[DFT (r2SCAN)] Cu2MoO5 (C2/m), (10-1) surface, ending in O over O: calculated gap at face = 0.86 eV
[DFT (r2SCAN)] Mg₃Nb₆O₁₁(0001) surface (P-3m1, No. 164), outermost layer Mg, subsurface Mg and 3 O and, on the other side, outermost layer Mg, subsurface 3 O: mean surface energy = 1.65 J/m², mean tensile surface stress averaged over directions = -1.3 N/m
[r²SCAN with HSE06 band edges] CdZnS2 (P-4m2), S vacancy (remark: further charges may be stable): transition level above valence band (+2/0) = 1.19 eV, transition level below conduction band (+2/0) = 1.35 eV
[r²SCAN+rVV10] Ba₂IrSi (R3m, No. 160): formation energy = -0.53 eV per atom